{"compound": "KCo3O6", "space_group": "C2", "method": "r2SCAN+U", "average volume per atom [Å³/atom]": 13.0}
{"compound": "LiAsO₂", "space_group": "P2/c, No. 13", "method": "r²SCAN", "average volume per atom [Å³/atom]": 13.2}